Computed values

r2SCAN+rVV10 gives the point defect As_Nb in δ′-NbN (1-in-24 replacement) a substitution energy of 5.57 eV.

PET-OMAD-S (machine-learned potential) predicts that Mg substituting for Ca in CaRhGe3 (space group I4mm) (1 in 5) has a substitution energy of 1.97 eV.

DFT-r2SCAN predicts that the point defect Br_Se (site 3 of 3) in Cd₂Hg₃Se₃Te₂ (space group No. 8) (1-in-9 replacement) (remark: doubtful) has a substitution energy of -0.33 eV.

r2SCAN+rVV10 predicts that B substituting for Si (next to 2 Ge and 2 Si) in SnGe3Si6 (space group I-4m2) (1 in 30) (remark: doubtful) has a substitution energy of 0.80 eV.

TM predicts that the point defect I_Cl in K₄MnCl₆ (space group No. 229) (1-in-18 replacement) (remark: doubtful: it includes the strain energy of another functional's geometry) has a substitution energy of 0.79 eV.

vdW-DF3-opt2 gives the point defect Si_As in Bi₄As₂Se₃ (space group No. 164) (1-in-8 replacement) (remark: doubtful) a substitution energy of 1.26 eV.

BLYP predicts that Si substituting for P in InGaPSb (space group P3m1) (1 in 9) (remark: doubtful: it includes the strain energy of another functional's geometry) has a substitution energy of 1.10 eV.

r2SCAN+rVV10 predicts that the point defect Sb_Ti (site 3 of 3) in PbTi₃O₇ (space group No. 11) (1-in-12 replacement) (remark: doubtful: it includes the strain energy of another functional's geometry) has a substitution energy of 6.86 eV.

DFT-PBEsol predicts that the point defect Ag_Te (site 2 of 5) in Ga₇Te₁₀ (space group No. 155) (1-in-20 replacement) (remark: doubtful) has a substitution energy of 1.65 eV.

DFT (LDA) gives the point defect Sn_Bi in Pd₂BiO₄ (space group No. 2) (1-in-4 replacement) (remark: doubtful: it includes the strain energy of another functional's geometry) a substitution energy of -0.01 eV.

DFT (LDA) predicts that Bi substituting for Ge (site 4 of 5) in SnGe5 (space group P63mc) (1 in 40) (remark: doubtful: it includes the strain energy of another functional's geometry) has a substitution energy of 0.86 eV.

PET-OMAD-S (machine-learned potential) predicts that Tl substituting for In (3-fold site) in In2S (space group R-3m) (1 in 16) has a substitution energy of 0.13 eV.

SOGGA gives the point defect B_C in SnSi₄CGe₄ (space group No. 119) (1-in-5 replacement) (remark: doubtful: it includes the strain energy of another functional's geometry) a substitution energy of -1.27 eV.

MS0 gives the point defect Rh_Cr (3-fold site) in Cr₂₃C₆ (space group No. 225) (1-in-23 replacement) (remark: doubtful: it includes the strain energy of another functional's geometry) a substitution energy of 0.71 eV.

DFT-r2SCAN gives the point defect Zn_Ge (4-fold site) in Ca₂Pd₄SnGe₃ (space group No. 21) (1-in-9 replacement) a substitution energy of -0.21 eV.

r2SCAN+SOC gives the point defect Ti_Zr (8-fold site) in ZrNiCuAl (space group No. 187) (1-in-8 replacement) a substitution energy of 0.44 eV.

DFT-r2SCAN predicts that Pb substituting for Tl in TlBr (space group P63/mmc) (1 in 18) (remark: doubtful) has a substitution energy of 1.27 eV.

DFT-HSE06 gives the point defect Sc_Sr in K2NiF4-type Sr₂RuO₄ (1-in-10 replacement) a substitution energy of -1.64 eV.

rev-vdW-DF2 gives the point defect Sn_Sc in pyrochlore-type Sc₂Si₂O₇ (1-in-8 replacement) (remark: doubtful: it includes the strain energy of another functional's geometry) a substitution energy of 7.73 eV.

r2SCAN+SOC gives the point defect Ti_Nb (site 2 of 2) in NbIr (space group No. 51) (1-in-12 replacement) (remark: doubtful: it includes the strain energy of another functional's geometry) a substitution energy of -0.44 eV.

PET-OMAD-S (machine-learned potential) predicts that the point defect Hg_Zn in TaRh₂Zn (space group No. 139) (1-in-8 replacement) has a substitution energy of 1.08 eV.

DFT-r2SCAN gives the point defect Ir_Pt in PtAl₅ (space group No. 140) (1-in-4 replacement) a substitution energy of -0.29 eV.

r2SCAN+D3(BJ) predicts that Ta substituting for Hf in HfZr2S6 (space group R-3) (1 in 4) (remark: doubtful) has a substitution energy of 2.26 eV.

r2SCAN+SOC predicts that the point defect Mo_Zr (3-fold site) in Zr₃C₂Sn MAX phase (1-in-18 replacement) (remark: doubtful) has a substitution energy of 2.21 eV.

DFT (LDA) gives the point defect Cl_F (2-fold site) in a sheet of PtOF₂ (1-in-16 replacement) (remark: doubtful: it includes the strain energy of another functional's geometry) a substitution energy of 1.14 eV.

r2SCAN+D3(BJ)-ATM gives the point defect B_C in Ti₂GaC MAX phase (space group No. 194) (1-in-8 replacement) a substitution energy of 1.61 eV.

DFT-PBEsol gives the point defect Pb_Si (4-fold site) in La₂Au₄GaSi₃ (space group No. 115) (1-in-12 replacement) a substitution energy of 0.81 eV.

HSE06+D3(BJ) gives the point defect Bi_W (next to 1 S and 5 Se) in TaW₃S₃Se₅ (space group No. 1) (1-in-6 replacement) (remark: doubtful: it includes the strain energy of another functional's geometry) a substitution energy of 5.63 eV.

DFT-PBEsol gives the point defect Cl_Te (next to 1 Cd, 2 Hg and 1 Mg) in MgCd₂HgTe₄ (space group No. 6) (1-in-16 replacement) (remark: doubtful) a substitution energy of -0.43 eV.

OFR2 gives the point defect Si_As (site 6 of 6) in GaAlBAs₃ (space group No. 6) (1-in-24 replacement) (remark: doubtful: it includes the strain energy of another functional's geometry) a substitution energy of 0.88 eV.

r2SCAN+D3(BJ) predicts that the point defect In_Mg in MgAlB₄ (space group No. 191) (1-in-4 replacement) (remark: doubtful: it includes the strain energy of another functional's geometry) has a substitution energy of 2.62 eV.

DFT-r2SCAN gives the point defect Cd_Nb in L21 NbCo₂Al (1-in-8 replacement) a substitution energy of 2.37 eV.